Calculated properties

We ran vdW-DF3-opt2 on rhombohedral BaSn2As2 (space group R-3m) and found that its formation enthalpy is -0.6 eV per atom.